Simulation summary

ordered AlP₀.₅As₀.₅ [#122] was studied in PET-OMat-S+D3(BJ) (machine-learned potential), where its lowest zone-centre optic mode frequency (negative when imaginary) equals 102.0 cm-1.